First-principles data

HISS gives the Ru_i defect in monoclinic HfO2 [P2_1/c] (net spin 0 μB at charge 0 and 1 μB at charge -1, in a metastable form at charge 0) (remark: a lower electronic state was found; one charge is never the lowest (negative U); such values missed their lab check) an optical ionization energy (vertical) for electron detrapping from charge -1 of 3.01 eV.